Calculated properties

| compound | symmetry | case | method | remark | result | expt. |
|---|---|---|---|---|---|---|
| Sc4In3N7 | No. 166 | ordered R-3m structure with 43% unlike-atom pairs | PET-OMAD-S (machine-learned potential) | without LO-TO splitting | highest phonon wavenumber at q = 0 (without LO–TO splitting) 616 1/cm | - |
| zinc-blende BP | - | - | PBE | - | mean high-frequency relative permittivity 9.157 | electronic permittivity 7.8 (300 K) |